* cubic MnNi4Sb [#216]: r2SCAN meta-GGA net magnetization 0.85 μB/atom
* cubic V6IrSi [#200]: r2SCAN meta-GGA net magnetization 0.00 μB/atom
* La2Al3 [Cmcm]: r2SCAN meta-GGA net magnetization 0.00 μB/atom
* monoclinic PbGe2O6 [#12]: r2SCAN meta-GGA net magnetization 0.00 μB/atom
* WFe4Al2Si [P4/mmm]: r2SCAN meta-GGA net magnetization 0.00 μB/atom
* CdFeTe2 [Pmc21]: r2SCAN+rVV10 net magnetization 0.00 μB/atom
* monoclinic CsAgP2S6 [#5]: r2SCAN+rVV10 net magnetization 0.00 μB/atom
* hexagonal TmGaO3 [#194]: r2SCAN meta-GGA (remark: 4f moments left out) net magnetization 0.00 μB/atom
* rhombohedral CsAu3S2 [#166]: HSEsol net magnetization 0.00 μB/atom
* tetragonal LuZrAs [#129]: DFT (PBE) net magnetization 0.00 μB/atom
* tetragonal Rb2NaAgBr6 [#87]: r2SCAN+rVV10 net magnetization 0.00 μB/atom
* triclinic K3SbS2F4 [#1]: r2SCAN+rVV10 net magnetization 0.00 μB/atom
* hexagonal Ta2SeS3 [#187]: r2SCAN+rVV10 net magnetization 0.23 μB/atom
* CoThI5Br [C2/m]: r2SCAN+U net magnetization 0.00 μB/atom
* rhombohedral HgVO3 [#148]: r2SCAN+U net magnetization 0.00 μB/atom
* monoclinic Ba2CuO2(OH)2 [#11]: r2SCAN meta-GGA net magnetization 0.00 μB/atom